NiCO3 [R-3c] / revPBE / formation energy from the elements -0.98 eV atom⁻¹ [experiment: formation enthalpy -162.5 kcal/mol (298 K)]
silver orthovanadate (Ag₃VO₄) [C2/c, #15] / rev-vdW-DF2 / formation energy from the elements -1.20 eV atom⁻¹
fluorite-type AuGa₂ / AM05 / formation energy from the elements -0.25 eV atom⁻¹
red bronze KMo₃O₉ [C2/m, #12] / GGA-PBE / formation energy from the elements -2.01 eV atom⁻¹
intermetallic Rh₂VSn [I4/mmm, #139] / r²SCAN / formation energy from the elements -0.49 eV atom⁻¹
alpha-dilanthanum trisulfide / r²SCAN / formation energy from the elements -2.52 eV atom⁻¹ [experiment: formation enthalpy -1287 kJ/mol, or -2.668 eV/atom (orthorhombic)]
LaNi₁₂B₆ (lanthanum nickel boride) [Cmc2₁, #36] / vdW-DF2 / formation energy from the elements -0.29 eV atom⁻¹
D8m pentamolybdenum trisilicide / revPBE / formation energy from the elements -0.39 eV atom⁻¹ [experiment: formation enthalpy -74.1 kcal/mol (298 K)]